cubic F6 Rb2 Si1 (110) surface (space group No. 225), 5.9 Å slab | HSE06@PBE | conduction band minimum below the vacuum level 1.16 eV
YBr3, neutral Y vacancy in a sheet, 32-atom cell | HSEsol | conduction band minimum below the vacuum level 5.85 eV
tetragonal Ca1 H1 I1 (space group No. 129), freestanding sheet, 2L | TASK | conduction band minimum below the vacuum level 1.76 eV
ScBi2SbSe6 (space group Cm), sheet, 1 layer | LDA (remark: doubtful) | conduction band minimum below the vacuum level 5.10 eV
trigonal Cs1 I1 O6 Ti1 (11-20) surface (space group No. 149), 7.8 Å slab | r²SCAN | conduction band minimum below the vacuum level 5.27 eV
orthorhombic Cd1 S3 Zn2 (100) surface (space group No. 44), 7.7 Å slab | r²SCAN | conduction band minimum below the vacuum level 3.69 eV
hexagonal Br1 H1 O1 Sr1 (11-20) surface (space group No. 186), 10.4 Å slab | HSE06 | conduction band minimum below the vacuum level 1.50 eV
orthorhombic Ag1 In1 S2 (100) surface (space group No. 33), 7.0 Å slab | HSEsol | conduction band minimum below the vacuum level 4.38 eV
Ag1 S2 Y1, slab cut parallel to the (001) plane, roughly 12 angstroms thick, using the ordered phase's crystallographic axes, outermost sulfur atoms replaced by oxygen | r²SCAN | conduction band minimum below the vacuum level 2.26 eV
monoclinic Cd1 Cu2 Ge1 S1 Se3 (010) surface (space group No. 8), 16.0 Å slab | r2SCAN+D3(BJ) | conduction band minimum below the vacuum level 4.59 eV
Pb4SSeTe2 (space group Cm), (010) surface, 8.8 Å film | HSE06 | conduction band minimum below the vacuum level 3.56 eV
trigonal Br6 Li2 Pd1 (space group No. 162), freestanding sheet, 4L | TASK | conduction band minimum below the vacuum level 5.89 eV
Np1 O5 Se1, Sc_Np in a sheet, 1-in-4 replacement | PBEsol | conduction band minimum below the vacuum level 6.69 eV
BaRhTeO6, (11-20) film, about 8 Å thick (on the ordered crystal's own axes), with Se for the outermost O | r²SCAN (remark: doubtful: the cell isn't fully relaxed) | conduction band minimum below the vacuum level 5.40 eV
orthorhombic Al3 P2 Sb1 (010) surface (space group No. 44), 12.1 Å slab | PBEsol | conduction band minimum below the vacuum level 4.49 eV
orthorhombic As1 K1 Li2 (100) surface (space group No. 59), 8.9 Å slab | TASK | conduction band minimum below the vacuum level 0.65 eV
delta-GaSe (space group P63mc), sheet, 3 layers | HSE06@PBE | conduction band minimum below the vacuum level 3.58 eV [experimental value: GaSe (phase not stated): electron affinity = 3.35 eV]
tetragonal Hg1 Mg1 Te2 (110) surface (space group No. 122), 13.7 Å slab | LDA | conduction band minimum below the vacuum level 4.29 eV
orthorhombic Cs1 Cu1 Se1 (100) surface (space group No. 63), 10.9 Å slab | mBEEF | conduction band minimum below the vacuum level 1.15 eV
rhombohedral K1 Te2 Y1 (10-10) surface (space group No. 166), 7.7 Å slab | PBEsol | conduction band minimum below the vacuum level 4.06 eV
trigonal Al2 Ga1 N2 P1 (11-20) surface (space group No. 156), 10.0 Å slab | PBEsol | conduction band minimum below the vacuum level 4.31 eV
Ba2 H1 I1 O1, slab cut parallel to the (100) plane, roughly 12 angstroms thick, using the ordered phase's crystallographic axes, outermost barium atoms replaced by lead | sX-LDA | conduction band minimum below the vacuum level 2.53 eV
rhombohedral Al1 As4 B1 Ga2 (11-20) surface (space group No. 160), 9.6 Å slab | LDA | conduction band minimum below the vacuum level 4.41 eV
orthorhombic Al1 Ga1 N2 (010) surface (space group No. 33), 9.4 Å slab | r²SCAN | conduction band minimum below the vacuum level 3.16 eV
tetragonal Cl1 Mo1 O5 P1 Rb1 (100) surface (space group No. 129), 6.5 Å slab | PBEsol | conduction band minimum below the vacuum level 3.73 eV
monoclinic Se3 Te1 W2 (space group No. 10), freestanding sheet, 1 layer thick | r2SCAN+D3(BJ) (remark: doubtful) | conduction band minimum below the vacuum level 3.84 eV
tetragonal Mg2 P4 Si1 Sn1 (100) surface (space group No. 82), 8.7 Å slab | N12-SX | conduction band minimum below the vacuum level 3.52 eV
Ba2InO3F (space group P4/nmm), (100) surface, 10.4 Å film | PBEsol | conduction band minimum below the vacuum level 2.53 eV
orthorhombic La1 Mg1 N1 O1 (100) surface (space group No. 29), 5.7 Å slab | r2SCAN+D3(BJ)-ATM | conduction band minimum below the vacuum level 1.49 eV
monoclinic Bi2 Cs1 Rb1 S4 (100) surface (space group No. 5), 15.7 Å slab | LDA | conduction band minimum below the vacuum level 2.84 eV
monoclinic Al2 As3 Ga3 Sb2 (010) surface (space group No. 8), 6.2 Å slab | r²SCAN | conduction band minimum below the vacuum level 4.79 eV
rhombohedral Al1 As1 Cd1 Se1 (11-20) surface (space group No. 160), 6.2 Å slab | PBEsol | conduction band minimum below the vacuum level 4.43 eV